DFT results

r2SCAN-D4/SMD//B3LYP-D4 run on breaking of the Si–C bond in Si(CH2SiH3)2F-CH2SiH3 (model cluster for SiC or SiCO) by aqueous HF, 3 further explicit waters, etchant at 1 mol/L, associative path (remark: this method missed its lab check; the change with temperature is unreliable) finished: base-10 logarithm of the per-bond Eyring rate in s⁻¹ at 80 °C and an etchant concentration of 1 mol L⁻¹ = -10.9
DLPNO-CCSD(T)/CBS//B3LYP-D4 plus ωB97M-V/SMD solvation run on Si-Si bond oxidation by H2O2 in water (silicon cluster model Si(SiH3)2(OH)-SiH3), 3 further explicit waters, etchant at 1 mol/L, multistep oxidation (remark: this method missed its lab check; the change with temperature is unreliable) finished: base-10 logarithm of the per-bond Eyring rate in s⁻¹ at 80 °C and an etchant concentration of 1 mol L⁻¹ = -5.1